First-principles data

Na2InO2F (Pmmn, No. 59) | hybrid DFT (HSE06) | theoretical smallest direct gap 3.60 eV | theoretical fundamental gap including spin–orbit effects 3.60 eV
C5H6N10O (P-1) | hybrid DFT (HSE06) | theoretical smallest direct gap 3.25 eV | theoretical fundamental gap including spin–orbit effects 3.24 eV
Li2YbGeOS3 (Cm, No. 8) | hybrid DFT (HSE06) | theoretical smallest direct gap 2.40 eV | theoretical fundamental gap including spin–orbit effects 1.79 eV | theoretical lowest direct energy gap with spin–orbit effects 1.81 eV
GdHSe (P-6m2, No. 187) | hybrid DFT (HSE06) | theoretical smallest direct gap 2.88 eV
rubidium thallium gallium fluoride RbTlGa2F8 (I-4, No. 82) | hybrid DFT (HSE06) | theoretical smallest direct gap 6.32 eV | theoretical fundamental gap including spin–orbit effects 6.09 eV | theoretical lowest direct energy gap with spin–orbit effects 6.19 eV
potassium manganese chromium oxide K2Mn2CrO6 (C2, No. 5) | hybrid DFT (HSE06) | theoretical smallest direct gap 3.00 eV
thallium calcium chromium chloride TlCaCrCl6 (P-31c, No. 163) | hybrid DFT (HSE06) | theoretical smallest direct gap 3.13 eV | theoretical fundamental gap including spin–orbit effects 3.08 eV
ordered LiIn0.5Ga0.5Se2 (I-4, No. 82) | hybrid DFT (HSE06) | theoretical smallest direct gap 2.89 eV | theoretical fundamental gap including spin–orbit effects 2.79 eV